Compound; Space group; Theory; Remark; E_form [eV per atom]
WLaAs3; #167; PBEsol; -; -0.4
Ga8P5As3; Pm; PBE; -; -0.4
potassium lutetium tetrafluoride; #166; r2SCAN; doubtful: it includes the strain energy of another functional's geometry; -3.9
Bi2Ag3PS6; #164; PBE+D3(BJ); doubtful: it includes the strain energy of another functional's geometry; -0.2
TiMg2SiO6; #146; RPBE; doubtful: it includes the strain energy of another functional's geometry; -2.6
GaIn5Li6; #156; PBEsol; doubtful: it includes the strain energy of another functional's geometry; -0.3
CdPbSSe; #123; PBE; -; -0.4
Ru2SrBaO6; #44; r2SCAN; doubtful: it includes the strain energy of another functional's geometry; -2.0
HfTiPb2O6; #25; SevenNet-0 (machine-learned potential); -; -2.5
germanium ditelluride; #137; PBE+D3; -; 0.0
NiCoMo2; #123; PBEsol; doubtful; 0.2
TlAgSTe; #1; LDA; doubtful: it includes the strain energy of another functional's geometry; -0.1